Relaxed structures from a DFT study of Nb on Si's site in SiC (P63mc)

They can include metastable forms and reference structures, such as a clean host or a free molecule. Learned potentials proposed many of the starting structures, and made any amorphous part.

A periodic cell (C200NbSi199, net moment 1 μB), relaxed in DD-r2SCAN (15.1% exact exchange):
400
Lattice="15.3472 0 0 -7.6736 13.291 0 0 0 20.0951" pbc="T T T"
Si 0 0 0.001
Si 3.069 0 0
Si 6.138 0 0
Si 9.208 0.001 -0.002
Si 12.277 0.001 -0.001
Si -1.536 2.659 0
Si 1.534 2.658 0.001
Si 4.603 2.658 0
Si 7.674 2.659 -0.001
Si 10.742 2.659 -0.001
Si -3.07 5.317 -0.001
Si -0.001 5.317 -0.001
Si 3.069 5.317 -0.002
Si 6.139 5.317 -0.002
Si 9.208 5.317 -0.001
Si -4.604 7.975 -0.001
Si 1.534 7.975 -0.002
Si 4.604 7.975 -0.002
Si 7.673 7.974 -0.002
Si -6.139 10.634 0
Si -3.07 10.634 0
Si 3.069 10.633 -0.002
Si 6.138 10.633 -0.002
C 0.001 0 1.886
C 3.069 0 1.886
C 6.138 -0.001 1.885
C 9.209 0 1.881
C 12.277 0 1.882
C -1.535 2.659 1.884
C 1.535 2.658 1.886
C 4.603 2.658 1.885
C 7.674 2.658 1.883
C 10.743 2.658 1.883
C -3.07 5.316 1.883
C 0 5.317 1.882
C 3.069 5.317 1.881
C 6.139 5.317 1.882
C 9.208 5.316 1.883
C -4.604 7.974 1.883
C -1.534 7.974 1.881
C 1.535 7.974 1.882
C 4.604 7.975 1.882
C 7.674 7.974 1.882
C -6.139 10.634 1.885
C -3.069 10.634 1.885
C 0.001 10.632 1.879
C 3.07 10.633 1.882
C 6.138 10.632 1.881
Si -0.001 1.773 2.511
Si 3.069 1.77 2.515
Si 6.14 1.773 2.51
Si 9.209 1.772 2.511
Si 12.277 1.772 2.512
Si -1.535 4.431 2.512
Si 1.535 4.432 2.509
Si 4.604 4.432 2.508
Si 7.674 4.43 2.511
Si 10.743 4.43 2.512
Si -3.069 7.088 2.511
Si 0.001 7.089 2.509
Si 3.07 7.089 2.51
Si 6.139 7.089 2.51
Si 9.208 7.088 2.511
Si -4.604 9.746 2.51
Si -1.532 9.746 2.507
Si 1.536 9.746 2.509
Si 4.604 9.746 2.51
Si 7.672 9.746 2.508
Si -6.137 12.406 2.515
Si -3.071 12.406 2.515
Si 0.002 12.403 2.507
Si 3.07 12.404 2.509
Si 6.138 12.404 2.509
C -0.001 1.773 4.401
C 3.069 1.769 4.411
C 6.141 1.772 4.399
C 9.209 1.771 4.401
C 12.278 1.772 4.402
C -1.534 4.43 4.402
C 1.535 4.433 4.397
C 4.604 4.434 4.396
C 7.674 4.43 4.401
C 10.743 4.43 4.402
C -3.068 7.088 4.401
C 0.002 7.088 4.399
C 3.07 7.089 4.4
C 6.139 7.089 4.399
C 9.209 7.088 4.401
C -4.603 9.745 4.399
C -1.529 9.744 4.394
C 1.537 9.745 4.399
C 4.604 9.746 4.4
C 7.67 9.745 4.395
C -6.137 12.406 4.411
C -3.071 12.406 4.41
C 0.005 12.401 4.394
C 3.071 12.403 4.399
C 6.136 12.403 4.397
Si 3.07 0 5.044
Si 15.341 -0.001 5.016
Si -1.536 2.659 5.023
Si 1.533 2.664 5.016
Si 4.607 2.665 5.014
Si 7.675 2.658 5.022
Si 10.743 2.658 5.023
Si -3.069 5.317 5.023
Si 0.001 5.318 5.02
Si 3.07 5.318 5.021
Si 6.139 5.318 5.02
Si 9.209 5.316 5.022
Si -4.603 7.974 5.022
Si -1.532 7.973 5.019
Si 1.536 7.974 5.021
Si 4.605 7.974 5.021
Si 7.673 7.973 5.02
Si -3.062 10.626 5.013
Si 0.004 10.631 5.019
Si 3.071 10.632 5.021
Si 6.138 10.631 5.02
Si 9.204 10.627 5.013
Si -1.525 13.288 5.013
Si 1.537 13.289 5.019
Si 4.603 13.29 5.02
C -1.536 2.659 6.909
C 1.531 2.671 6.896
C 4.608 2.673 6.89
C 7.675 2.658 6.907
C 10.743 2.657 6.907
C -3.069 5.317 6.907
C 0 5.32 6.903
C 3.07 5.317 6.906
C 6.14 5.32 6.903
C 9.209 5.316 6.907
C -4.603 7.973 6.907
C -1.529 7.971 6.902
C 1.537 7.974 6.905
C 4.605 7.974 6.906
C 7.671 7.972 6.903
C -3.053 10.619 6.887
C 0.005 10.63 6.904
C 3.071 10.631 6.905
C 6.138 10.632 6.906
C 9.197 10.622 6.889
C -1.515 13.284 6.888
C 1.541 13.288 6.902
C 4.601 13.289 6.903
C 7.66 13.288 6.896
C -4.6 13.289 6.972
Si 1.492 0.911 7.519
Si 4.657 0.912 7.512
Si 7.687 0.884 7.534
Si 10.743 0.885 7.535
Si 13.801 0.886 7.536
Si 3.07 3.545 7.531
Si 9.21 3.545 7.536
Si 12.276 3.545 7.537
Si -0.006 3.554 7.536
Si 6.144 3.552 7.534
Si -1.533 6.203 7.535
Si 1.535 6.203 7.535
Si 4.605 6.203 7.534
Si 7.673 6.203 7.534
Si 10.743 6.201 7.536
Si -3.061 8.851 7.533
Si 0.003 8.858 7.534
Si 3.071 8.86 7.535
Si 6.139 8.86 7.534
Si 9.204 8.853 7.534
Si -4.6 11.46 7.511
Si -1.529 11.515 7.529
Si 1.538 11.517 7.534
Si 4.604 11.518 7.535
Si 7.674 11.518 7.531
C 7.715 0.886 9.423
C 10.742 0.887 9.425
C 13.767 0.889 9.427
C 1.337 0.999 9.379
C 4.786 0.968 9.36
C 3.07 3.54 9.424
C 9.211 3.547 9.425
C 12.271 3.548 9.426
C -0.025 3.581 9.427
C 6.156 3.57 9.424
C -1.536 6.203 9.425
C 1.536 6.203 9.426
C 4.605 6.204 9.426
C 7.675 6.202 9.424
C 10.742 6.199 9.425
C -3.049 8.826 9.423
C 9.195 8.834 9.424
C 0.005 8.857 9.425
C 3.071 8.86 9.426
C 6.138 8.859 9.426
C -4.586 11.323 9.359
C -1.528 11.515 9.423
C 1.54 11.516 9.425
C 4.604 11.518 9.426
C 7.677 11.52 9.424
Nb 3.037 0.022 9.897
Si 4.632 2.684 10.048
Si 7.681 2.66 10.045
Si 10.741 2.659 10.047
Si 13.801 2.665 10.048
Si -3.071 5.318 10.047
Si 3.071 5.319 10.048
Si 6.145 5.327 10.049
Si 9.208 5.316 10.046
Si -1.525 7.963 10.049
Si 1.538 7.974 10.048
Si 4.604 7.975 10.048
Si 7.668 7.965 10.048
Si 10.745 7.968 10.045
Si -3.045 10.586 10.05
Si 0.007 10.628 10.046
Si 3.071 10.63 10.048
Si 6.137 10.63 10.048
Si 9.2 10.597 10.047
Si 1.55 13.288 10.049
Si 6.194 0.001 10.05
Si 15.282 0.003 10.055
Si 1.5 2.712 10.055
Si -0.008 5.333 10.051
Si 4.585 13.289 10.051
C 6.142 -0.001 11.933
C 15.335 -0.001 11.937
C 1.529 2.669 11.937
C 4.607 2.662 11.931
C 7.674 2.658 11.93
C 10.742 2.658 11.931
C 13.809 2.66 11.932
C -3.07 5.318 11.931
C -0.002 5.323 11.935
C 3.069 5.318 11.932
C 6.139 5.319 11.933
C 9.208 5.317 11.931
C -4.604 7.975 11.93
C -1.533 7.975 11.934
C 1.535 7.975 11.932
C 4.604 7.975 11.932
C 7.671 7.973 11.933
C -3.068 10.631 11.933
C 0.001 10.632 11.932
C 3.069 10.632 11.933
C 6.138 10.633 11.932
C 9.207 10.629 11.931
C 1.536 13.289 11.934
C 4.598 13.29 11.935
C 3.053 0.011 12.017
Si -0.004 1.774 12.564
Si 3.069 1.782 12.575
Si 6.139 1.772 12.56
Si 9.208 1.771 12.56
Si 12.275 1.772 12.561
Si -1.536 4.433 12.561
Si 1.532 4.437 12.566
Si 4.605 4.433 12.562
Si 7.673 4.431 12.559
Si 10.742 4.431 12.559
Si -3.069 7.09 12.56
Si 0 7.092 12.564
Si 3.07 7.09 12.561
Si 6.138 7.089 12.563
Si 9.208 7.089 12.559
Si -4.604 9.747 12.56
Si -1.533 9.747 12.563
Si 1.535 9.746 12.561
Si 4.603 9.746 12.561
Si 7.672 9.745 12.562
Si -6.147 12.401 12.574
Si -3.074 12.408 12.562
Si 0.001 12.404 12.564
Si 3.067 12.403 12.565
Si 6.131 12.404 12.566
C 7.673 4.431 14.45
C 10.742 4.431 14.45
C 9.208 7.089 14.45
C -0.001 1.773 14.454
C 3.066 1.787 14.466
C 6.136 1.773 14.451
C 9.207 1.772 14.45
C 12.276 1.773 14.451
C -1.536 4.432 14.451
C 1.532 4.436 14.455
C 4.604 4.433 14.452
C -3.07 7.09 14.45
C -0.001 7.091 14.453
C 3.069 7.09 14.451
C 6.138 7.089 14.452
C -4.606 9.749 14.451
C -1.535 9.747 14.452
C 1.534 9.747 14.451
C 4.603 9.747 14.451
C 7.671 9.746 14.452
C -6.153 12.401 14.465
C -3.068 12.404 14.456
C 0 12.405 14.453
C 3.067 12.405 14.453
C 6.133 12.405 14.455
Si 3.065 0.003 15.067
Si 6.138 0 15.073
Si 9.207 0.001 15.073
Si 12.275 0.001 15.074
Si 15.341 0 15.078
Si -1.536 2.659 15.073
Si 1.532 2.664 15.078
Si 4.603 2.662 15.077
Si 7.672 2.659 15.071
Si 10.741 2.659 15.071
Si -3.071 5.318 15.071
Si -0.002 5.319 15.074
Si 3.069 5.318 15.073
Si 6.139 5.317 15.072
Si 9.207 5.317 15.07
Si -4.605 7.976 15.071
Si -1.536 7.976 15.072
Si 1.534 7.976 15.072
Si 4.603 7.975 15.072
Si 7.673 7.975 15.072
Si -3.07 10.634 15.073
Si -0.001 10.633 15.073
Si 3.068 10.633 15.072
Si 6.137 10.633 15.073
Si 9.204 10.632 15.076
C 3.067 0.001 16.955
C 6.138 0.001 16.957
C 9.207 0.001 16.956
C 12.276 0.001 16.957
C 15.344 0.002 16.961
C -1.537 2.659 16.957
C 1.531 2.661 16.961
C 4.605 2.66 16.96
C 7.673 2.659 16.956
C 10.742 2.659 16.955
C -3.071 5.317 16.955
C -0.002 5.317 16.957
C 3.069 5.317 16.957
C 6.139 5.317 16.956
C 9.208 5.317 16.955
C -4.605 7.975 16.956
C -1.536 7.975 16.956
C 1.534 7.975 16.956
C 4.603 7.975 16.956
C 7.673 7.975 16.956
C -3.071 10.633 16.957
C -0.001 10.633 16.956
C 3.069 10.633 16.956
C 6.138 10.633 16.957
C 9.207 10.632 16.96
Si 1.533 0.887 17.585
Si 4.602 0.887 17.584
Si 7.672 0.887 17.584
Si 10.742 0.887 17.584
Si 13.81 0.888 17.587
Si -0.002 3.546 17.587
Si 3.068 3.545 17.586
Si 6.139 3.545 17.586
Si 9.207 3.545 17.583
Si 12.276 3.545 17.584
Si -1.536 6.203 17.584
Si 1.534 6.203 17.584
Si 4.604 6.203 17.584
Si 7.673 6.203 17.583
Si 10.742 6.203 17.583
Si -3.071 8.862 17.584
Si -0.001 8.861 17.583
Si 3.069 8.861 17.584
Si 6.138 8.861 17.584
Si 9.208 8.861 17.585
Si -4.605 11.52 17.584
Si -1.536 11.52 17.584
Si 1.534 11.52 17.583
Si 4.603 11.52 17.584
Si 7.673 11.52 17.585
C 1.534 0.886 19.476
C 4.603 0.886 19.475
C 7.673 0.886 19.475
C 10.742 0.887 19.473
C 13.812 0.887 19.476
C -0.001 3.545 19.476
C 3.069 3.545 19.475
C 6.139 3.545 19.475
C 9.208 3.545 19.473
C 12.277 3.545 19.474
C -1.536 6.203 19.473
C 1.534 6.203 19.473
C 4.604 6.203 19.473
C 7.674 6.203 19.473
C 10.742 6.203 19.473
C -3.07 8.861 19.474
C 0 8.861 19.473
C 3.069 8.861 19.473
C 6.139 8.861 19.473
C 9.208 8.861 19.475
C -4.605 11.52 19.475
C -1.535 11.519 19.474
C 1.535 11.519 19.473
C 4.604 11.52 19.473
C 7.673 11.519 19.475
Si -1.535 7.975 20.093
Si 0 10.633 20.092

A periodic cell (C200NbSi199, charge -1, net moment 2 μB), relaxed in DD-r2SCAN (15.1% exact exchange):
400
Lattice="15.3472 0 0 -7.6736 13.291 0 0 0 20.0951" pbc="T T T"
Si -0.002 0.001 -0.001
Si 9.209 0.001 -0.001
Si 12.277 0.001 -0.001
Si -1.536 2.658 -0.001
Si 4.604 2.658 0.002
Si 10.743 2.658 -0.001
Si -3.07 5.315 -0.001
Si 3.068 5.316 0.001
Si 6.139 5.316 0.001
Si 1.533 7.975 0.002
Si 4.604 7.976 0.001
Si 7.674 7.975 0.002
Si -3.07 10.633 0.043
C -0.002 0.001 1.882
C 3.053 0.015 1.863
C 6.154 0.015 1.863
C 9.209 0.001 1.882
C 12.277 0.001 1.882
C 1.53 2.662 1.878
C 4.604 2.66 1.885
C 7.678 2.662 1.878
C 10.743 2.658 1.882
C 13.811 2.658 1.882
C -3.07 5.315 1.882
C 0 5.311 1.878
C 3.068 5.317 1.884
C 6.139 5.317 1.884
C 9.207 5.311 1.878
C -1.531 7.954 1.863
C 1.535 7.975 1.885
C 4.604 7.976 1.884
C 7.672 7.975 1.885
C 10.738 7.954 1.863
C 0.02 10.64 1.863
C 3.074 10.636 1.878
C 6.133 10.636 1.878
C 9.188 10.64 1.863
C -3.07 10.633 1.964
Si -0.001 1.773 2.512
Si 3.062 1.779 2.515
Si 6.146 1.779 2.515
Si 9.209 1.773 2.512
Si 12.277 1.773 2.512
Si -1.536 4.43 2.512
Si 1.532 4.43 2.512
Si 4.604 4.431 2.514
Si 7.675 4.43 2.512
Si 10.743 4.43 2.512
Si -3.07 7.093 2.51
Si 0.001 7.079 2.515
Si 3.069 7.089 2.514
Si 6.138 7.089 2.514
Si 9.206 7.079 2.515
Si -4.662 9.714 2.509
Si -1.478 9.714 2.509
Si 4.604 9.75 2.512
Si 1.543 9.75 2.515
Si 7.664 9.75 2.515
Si -6.136 12.403 2.51
Si -0.004 12.403 2.51
Si 3.069 12.406 2.512
Si 6.138 12.406 2.512
Si -3.07 12.471 2.509
C -4.838 9.613 4.327
C -1.302 9.613 4.327
C -3.07 12.674 4.327
C -0.004 1.774 4.403
C 3.044 1.817 4.402
C 6.164 1.817 4.402
C 9.211 1.774 4.403
C 12.277 1.773 4.402
C -1.536 4.427 4.403
C 1.535 4.431 4.401
C 4.604 4.437 4.402
C 7.672 4.431 4.401
C 10.743 4.427 4.403
C 0.025 7.045 4.402
C 9.182 7.045 4.402
C -3.07 7.092 4.402
C 3.074 7.086 4.402
C 6.133 7.086 4.402
C 1.585 9.747 4.402
C 4.604 9.747 4.401
C 7.622 9.747 4.402
C -6.137 12.404 4.402
C -0.003 12.404 4.401
C 3.072 12.407 4.403
C 6.135 12.407 4.403
Nb -3.07 10.633 4.764
Si 0.001 -0.001 5.023
Si 9.206 -0.001 5.023
Si 12.277 0.002 5.023
Si 3.058 0.051 5.026
Si 6.149 0.051 5.026
Si 1.525 2.673 5.025
Si 4.604 2.666 5.02
Si 7.682 2.673 5.025
Si 10.744 2.658 5.023
Si 13.81 2.658 5.023
Si -3.07 5.319 5.023
Si 0.007 5.302 5.025
Si 3.069 5.317 5.022
Si 6.138 5.317 5.022
Si 9.2 5.302 5.025
Si -1.497 7.941 5.026
Si 10.704 7.941 5.026
Si 1.54 7.972 5.02
Si 4.604 7.975 5.022
Si 7.667 7.972 5.02
Si 0.048 10.617 5.026
Si 3.086 10.634 5.025
Si 6.121 10.634 5.025
Si 9.159 10.617 5.026
C -0.002 0.001 6.909
C 3.065 0.007 6.912
C 6.142 0.007 6.912
C 9.209 0.001 6.909
C 12.277 0.001 6.909
C -1.536 2.658 6.909
C 1.53 2.661 6.912
C 4.604 2.66 6.907
C 7.677 2.661 6.912
C 10.743 2.658 6.909
C -3.07 5.316 6.909
C -0.001 5.312 6.912
C 3.068 5.317 6.908
C 6.139 5.317 6.908
C 9.208 5.312 6.912
C -1.531 7.968 6.912
C 1.535 7.974 6.907
C 4.604 7.975 6.908
C 7.672 7.974 6.907
C 10.739 7.968 6.912
C 0.007 10.633 6.912
C 3.073 10.636 6.912
C 6.134 10.636 6.912
C 9.2 10.633 6.912
C -3.07 10.633 6.979
Si 1.535 0.886 7.538
Si 4.604 0.884 7.533
Si 7.672 0.886 7.538
Si 10.742 0.886 7.536
Si 13.812 0.886 7.536
Si -0.001 3.544 7.54
Si 3.068 3.544 7.534
Si 6.139 3.544 7.534
Si 9.209 3.544 7.54
Si 12.277 3.545 7.536
Si -1.535 6.204 7.538
Si 1.533 6.203 7.534
Si 4.604 6.203 7.534
Si 7.674 6.203 7.534
Si 10.742 6.204 7.538
Si -3.07 8.877 7.529
Si -0.003 8.862 7.533
Si 3.068 8.862 7.534
Si 6.139 8.862 7.534
Si 9.21 8.862 7.533
Si -4.591 11.511 7.529
Si -1.549 11.511 7.529
Si 1.534 11.519 7.538
Si 4.604 11.52 7.54
Si 7.674 11.519 7.538
C 1.532 0.889 9.43
C 4.604 0.886 9.428
C 7.676 0.889 9.43
C 10.743 0.887 9.428
C 13.811 0.887 9.428
C -0.001 3.544 9.43
C 3.069 3.545 9.427
C 6.138 3.545 9.427
C 9.209 3.544 9.43
C 12.277 3.544 9.428
C -1.535 6.2 9.43
C 1.534 6.203 9.427
C 4.604 6.203 9.426
C 7.673 6.203 9.427
C 10.742 6.2 9.43
C -3.07 8.849 9.435
C -0.001 8.861 9.429
C 3.069 8.861 9.427
C 6.138 8.861 9.427
C 9.208 8.861 9.428
C -4.615 11.525 9.435
C -1.525 11.525 9.435
C 1.537 11.52 9.43
C 4.604 11.52 9.43
C 7.67 11.52 9.43
Si -0.001 0 10.047
Si 9.208 0 10.047
Si 12.277 0.001 10.047
Si -1.536 2.658 10.047
Si 1.534 2.658 10.047
Si 4.604 2.656 10.046
Si 7.673 2.658 10.047
Si 10.743 2.658 10.047
Si -3.07 5.317 10.047
Si -0.001 5.317 10.047
Si 3.069 5.317 10.045
Si 6.139 5.317 10.045
Si 9.208 5.317 10.047
Si -4.602 7.975 10.048
Si -1.538 7.975 10.048
Si 1.532 7.976 10.046
Si 4.604 7.975 10.045
Si 7.675 7.976 10.046
Si -6.138 10.636 10.048
Si -3.07 10.633 10.034
Si -0.002 10.636 10.048
Si 3.069 10.634 10.047
Si 6.139 10.634 10.047
Si -4.606 13.289 10.048
Si -1.534 13.289 10.048
C -0.001 0 11.933
C 3.069 0.002 11.935
C 6.138 0.002 11.935
C 9.208 0 11.933
C 12.277 0.001 11.932
C -1.535 2.659 11.932
C 1.535 2.659 11.933
C 4.604 2.659 11.932
C 7.672 2.659 11.933
C 10.743 2.659 11.932
C -3.07 5.317 11.933
C 0 5.317 11.933
C 3.069 5.317 11.931
C 6.138 5.317 11.931
C 9.207 5.317 11.933
C -1.534 7.974 11.935
C 1.535 7.975 11.932
C 4.604 7.975 11.931
C 7.673 7.975 11.932
C 10.741 7.974 11.935
C -3.07 10.633 11.929
C 0.001 10.632 11.935
C 3.069 10.632 11.933
C 6.138 10.632 11.933
C 9.206 10.632 11.935
Si 0 1.773 12.559
Si 3.069 1.772 12.561
Si 6.138 1.772 12.561
Si 9.207 1.773 12.559
Si 12.277 1.773 12.559
Si -1.535 4.431 12.559
Si 1.535 4.431 12.559
Si 4.604 4.431 12.559
Si 7.673 4.431 12.559
Si 10.742 4.431 12.559
Si -3.07 7.09 12.56
Si -0.001 7.09 12.561
Si 3.069 7.089 12.559
Si 6.138 7.089 12.559
Si 9.208 7.09 12.561
Si -4.603 9.748 12.558
Si -1.537 9.748 12.558
Si 1.533 9.747 12.561
Si 4.604 9.747 12.559
Si 7.674 9.747 12.561
Si -6.138 12.405 12.56
Si -3.07 12.404 12.558
Si -0.002 12.405 12.56
Si 3.069 12.405 12.559
Si 6.138 12.405 12.559
C 0 1.773 14.449
C 9.208 1.773 14.449
C 12.277 1.773 14.449
C -1.535 4.431 14.449
C 1.535 4.431 14.449
C 4.604 4.431 14.45
C 7.672 4.431 14.449
C 10.742 4.431 14.449
C 3.069 7.089 14.45
C 6.138 7.089 14.45
C 4.604 9.746 14.449
C 3.069 12.405 14.449
C 6.138 12.405 14.449
C 3.069 1.773 14.452
C 6.138 1.773 14.452
C -3.07 7.089 14.451
C 0 7.089 14.452
C 9.208 7.089 14.452
C -4.604 9.747 14.451
C -1.536 9.747 14.451
C 1.534 9.747 14.452
C 7.673 9.747 14.452
C -6.139 12.405 14.451
C -3.07 12.405 14.451
C 0 12.405 14.451
Si -0.001 0.001 15.069
Si 3.069 -0.001 15.072
Si 6.138 -0.001 15.072
Si 9.208 0 15.069
Si 12.277 0 15.07
Si -1.535 2.659 15.07
Si 1.535 2.659 15.07
Si 4.604 2.659 15.071
Si 7.673 2.659 15.07
Si 10.742 2.659 15.07
Si -3.07 5.317 15.069
Si 0 5.317 15.07
Si 3.069 5.317 15.071
Si 6.138 5.317 15.071
Si 9.207 5.317 15.07
Si -4.604 7.976 15.072
Si -1.536 7.976 15.072
Si 1.534 7.975 15.071
Si 4.604 7.975 15.071
Si 7.673 7.975 15.071
Si -6.138 10.634 15.072
Si -3.07 10.633 15.072
Si -0.002 10.634 15.072
Si 3.069 10.633 15.07
Si 6.138 10.633 15.07
C -0.002 0.001 16.951
C 3.069 -0.001 16.957
C 6.138 -0.001 16.957
C 9.209 0.001 16.951
C 12.277 0.001 16.953
C -1.535 2.658 16.953
C 1.534 2.659 16.952
C 4.604 2.659 16.954
C 7.673 2.659 16.952
C 10.743 2.658 16.953
C -3.07 5.315 16.951
C 0 5.316 16.952
C 3.069 5.317 16.955
C 6.138 5.317 16.955
C 9.207 5.316 16.952
C -4.603 7.976 16.957
C -1.537 7.976 16.957
C 1.535 7.975 16.954
C 4.604 7.975 16.955
C 7.672 7.975 16.954
C -6.138 10.634 16.957
C -3.07 10.633 16.957
C -0.002 10.634 16.957
C 3.07 10.633 16.952
C 6.138 10.633 16.952
Si 1.532 0.887 17.58
Si 4.604 0.887 17.584
Si 7.675 0.887 17.58
Si 10.743 0.887 17.582
Si 13.812 0.887 17.582
Si -0.001 3.544 17.582
Si 3.069 3.545 17.584
Si 6.138 3.545 17.584
Si 9.208 3.544 17.582
Si 12.277 3.544 17.582
Si -1.536 6.201 17.58
Si 1.534 6.203 17.584
Si 4.604 6.203 17.585
Si 7.673 6.203 17.584
Si 10.743 6.201 17.58
Si -3.07 8.865 17.591
Si 0 8.861 17.584
Si 3.069 8.861 17.584
Si 6.138 8.861 17.584
Si 9.207 8.861 17.584
Si -4.601 11.517 17.591
Si -1.539 11.517 17.591
Si 1.536 11.521 17.58
Si 4.604 11.52 17.582
Si 7.672 11.521 17.58
C 1.529 0.889 19.465
C 4.604 0.888 19.47
C 7.678 0.889 19.465
C 10.744 0.887 19.471
C 13.811 0.887 19.471
C -0.002 3.544 19.469
C 3.069 3.545 19.473
C 6.139 3.545 19.473
C 9.209 3.544 19.469
C 12.277 3.543 19.471
C -1.536 6.198 19.465
C 1.534 6.203 19.473
C 4.604 6.203 19.474
C 7.673 6.203 19.473
C 10.743 6.198 19.465
C -3.07 8.865 19.485
C 0.001 8.86 19.47
C 3.069 8.861 19.473
C 6.138 8.861 19.473
C 9.207 8.86 19.47
C -4.601 11.517 19.484
C -1.539 11.517 19.485
C 1.538 11.522 19.465
C 4.604 11.521 19.469
C 7.669 11.522 19.465
Si 3.063 0.005 20.09
Si 6.144 0.005 20.09
Si 1.532 2.659 20.093
Si 7.675 2.659 20.093
Si -0.002 5.315 20.093
Si 9.209 5.315 20.093
Si -1.534 7.967 20.09
Si 10.741 7.967 20.09
Si 0.007 10.636 20.09
Si 3.07 10.635 20.093
Si 6.137 10.635 20.093
Si 9.2 10.636 20.09
